formula, symmetry, method, mean radius of the first coordination shell around the potassium site [Å]
K₄ZnHgCl₈, "Pm, #6", DFT (r2SCAN), 3.442